When Ni$_3$LaP$_2$ [C2/m] is calculated with r2SCAN, the shortest Ni–P distance is 2.19 Å and the shortest La–P distance is 3.03 Å.
When In$_3$Au$_2$Hf$_3$ [P$\bar{6}$2m] is calculated with r2SCAN, the average Bader volume per Hf atom is 15.7 Å³, the average Bader volume per Au atom is 24.2 Å³ and the average Bader volume per In atom is 23.5 Å³.
We ran r2SCAN on Ni$_6$Dy$_3$Si$_2$ [Im$\bar{3}$m] and found that its CIELAB lightness L* is 85, its CIE a* is -5, its CIE 1976 b* coordinate is 16 and its colour coordinate C* (CIELAB) is 17.
We ran r2SCAN on GaInCa$_6$ [I4/mmm] and found that its energy width ΔE of the hyperbolic window is 0.00 eV and its average interband contribution to Im(ε) in the 800–2500 nm range is 32.